Calculated properties

SrPb$_{4}$S$_{5}$ (space group No. 71) was studied in DD-r2SCANH, where its calculated energy gap equals 1.62 eV.

MnBeZn2O4 (space group I-42m) was studied in HSE06 (remark: without LO-TO splitting), where its top zone-centre optical mode equals 658 1/cm.